First-principles data

Q: What does r2SCAN meta-GGA give for F migration by the vacancy mechanism in monoclinic HfO2 (P21/c) (path: the lowest for long-range travel within one plane, on O's site, paired with a vacancy of O, charge +1) (remark: a rival form or path lies close; it may have changed its form; not checked against measurements)?
A: The Em at +2% biaxial (001) in-plane strain is 2.888 eV.